{"compound": "BaSe3 (barium selenide)", "space_group": "Pc", "method": "r²SCAN+rVV10", "bulk over shear modulus": 4.25, "longitudinal sound speed [km/s]": 2.74, "transverse sound speed [km/s]": 1.16, "mean sound speed [km/s]": 1.31, "Debye temperature [K]": 124, "minimum lattice thermal conductivity [W/(m K)]": 0.28}
{"compound": "Ti3Pd4P4 (titanium palladium phosphide)", "space_group": "Pm", "method": "r2SCAN meta-GGA", "remark": "metallic, and in good metals electrons carry most of the heat", "bulk over shear modulus": 2.39, "longitudinal sound speed [km/s]": 5.97, "transverse sound speed [km/s]": 3.09, "mean sound speed [km/s]": 3.46, "Debye temperature [K]": 415, "minimum lattice thermal conductivity [W/(m K)]": 1.1}
{"compound": "CaRh3Si2", "space_group": "Imma", "method": "r2SCAN meta-GGA", "remark": "metallic, and in good metals electrons carry most of the heat", "bulk over shear modulus": 1.86, "longitudinal sound speed [km/s]": 6.34, "transverse sound speed [km/s]": 3.55, "mean sound speed [km/s]": 3.95, "Debye temperature [K]": 468, "minimum lattice thermal conductivity [W/(m K)]": 1.2}
{"compound": "MgRhCuSn intermetallic", "space_group": "F-43m", "method": "r2SCAN meta-GGA", "remark": "metallic, and in good metals electrons carry most of the heat", "bulk over shear modulus": 3.34, "longitudinal sound speed [km/s]": 4.69, "transverse sound speed [km/s]": 2.17, "mean sound speed [km/s]": 2.44, "Debye temperature [K]": 290, "minimum lattice thermal conductivity [W/(m K)]": 0.80}
{"compound": "Y3Mg3PdAg2", "space_group": "P-62m", "method": "r2SCAN meta-GGA", "remark": "metallic, and in good metals electrons carry most of the heat", "bulk over shear modulus": 3.66, "longitudinal sound speed [km/s]": 4.10, "transverse sound speed [km/s]": 1.83, "mean sound speed [km/s]": 2.07, "Debye temperature [K]": 217, "minimum lattice thermal conductivity [W/(m K)]": 0.54}
{"compound": "Y2HfZn6 intermetallic", "space_group": "P6/mmm", "method": "r2SCAN meta-GGA", "remark": "metallic, and in good metals electrons carry most of the heat", "bulk over shear modulus": 1.57, "longitudinal sound speed [km/s]": 4.67, "transverse sound speed [km/s]": 2.74, "mean sound speed [km/s]": 3.04, "Debye temperature [K]": 342, "minimum lattice thermal conductivity [W/(m K)]": 0.80}
{"compound": "double perovskite La2NiPtO6", "method": "r²SCAN+U", "bulk over shear modulus": 2.74, "longitudinal sound speed [km/s]": 5.48, "transverse sound speed [km/s]": 2.72, "mean sound speed [km/s]": 3.05, "Debye temperature [K]": 391, "minimum lattice thermal conductivity [W/(m K)]": 1.1}
{"compound": "WPd2Au", "space_group": "P4/mmm", "method": "r2SCAN meta-GGA", "remark": "metallic, and in good metals electrons carry most of the heat", "bulk over shear modulus": 2.88, "longitudinal sound speed [km/s]": 4.34, "transverse sound speed [km/s]": 2.11, "mean sound speed [km/s]": 2.38, "Debye temperature [K]": 283, "minimum lattice thermal conductivity [W/(m K)]": 0.76}
{"compound": "Cu2MgMn3O8 (copper magnesium manganese oxide)", "space_group": "P4332", "method": "r²SCAN+U", "bulk over shear modulus": 2.50, "longitudinal sound speed [km/s]": 7.05, "transverse sound speed [km/s]": 3.60, "mean sound speed [km/s]": 4.03, "Debye temperature [K]": 554, "minimum lattice thermal conductivity [W/(m K)]": 1.7}
{"compound": "LaAsS", "space_group": "I4/mmm", "method": "r2SCAN meta-GGA", "remark": "metallic, and in good metals electrons carry most of the heat", "bulk over shear modulus": 1.62, "longitudinal sound speed [km/s]": 5.09, "transverse sound speed [km/s]": 2.96, "mean sound speed [km/s]": 3.28, "Debye temperature [K]": 340, "minimum lattice thermal conductivity [W/(m K)]": 0.74}
{"compound": "TiMoGa6", "space_group": "P4/mmm", "method": "r2SCAN meta-GGA", "remark": "metallic, and in good metals electrons carry most of the heat", "bulk over shear modulus": 1.57, "longitudinal sound speed [km/s]": 5.61, "transverse sound speed [km/s]": 3.29, "mean sound speed [km/s]": 3.65, "Debye temperature [K]": 440, "minimum lattice thermal conductivity [W/(m K)]": 1.1}
{"compound": "TiMo5Al2 intermetallic", "space_group": "P-4m2", "method": "r2SCAN meta-GGA", "remark": "metallic, and in good metals electrons carry most of the heat", "bulk over shear modulus": 1.89, "longitudinal sound speed [km/s]": 6.81, "transverse sound speed [km/s]": 3.79, "mean sound speed [km/s]": 4.22, "Debye temperature [K]": 507, "minimum lattice thermal conductivity [W/(m K)]": 1.3}